Crystal	Space group	Case	Theory	Remark	Result
Al6N5Sb	P3m1	-	SevenNet-0 (machine-learned potential)	without LO-TO splitting	top zone-centre optical mode 739 1/cm
IrPd3	P-6m2	-	RPBE	-	DOS(EF) 1.767 states/eV per atom
Bi2FeO6Sc	R3	-	DFT-PBE	doubtful	average electron effective mass 3.76 m_e
ordered AlAs0.5Sb0.5	R3m	biaxial ε∥ = +2.4%, (10-10) plane	LAK	-	atomic volume 28.0 Å³/atom
Co2FeS4	C2/m	-	PET-OMat-S (machine-learned potential)	-	atomic volume 13.7 Å³/atom
In4Se3S	P3m1	-	PBE+D2	-	calculated Eg (direct) 0.383 eV
HgPbSe2	P3m1	-	rev-vdW-DF2	-	orientationally averaged effective hole mass (harmonic average) 0.566 m_e
BaZnC2O6	R-3m	-	MACE-MPA-0 (machine-learned potential)	-	C44 12.60 GPa; Poisson's ratio (Voigt–Reuss–Hill average) 0.348; polycrystalline P-wave velocity 5.101 km s⁻¹; shear sound speed (polycrystalline) 2.464 km s⁻¹; elastic-constant Debye temperature TD 351.0 K
GdGaAl2O6	R3	-	DFT-PBE	-	maximum site-projected spin moment 6.772 Bohr magnetons
Cd2Zn2S3Se	P3m1	-	GLLB-SC	-	orientationally averaged effective hole mass (harmonic average) 0.409 m_e
BiS2	C2/m	biaxial ε∥ = +1%, (001) plane	PBE+D3(BJ)	-	E(ε) − E(0) 1.636 meV/atom; average in-plane stress (σxx + σyy)/2 (tensile > 0) 1.172 GPa
Ge5ScV5	C2/m	-	DFT-PBE	-	atomic volume 14.9 Å³/atom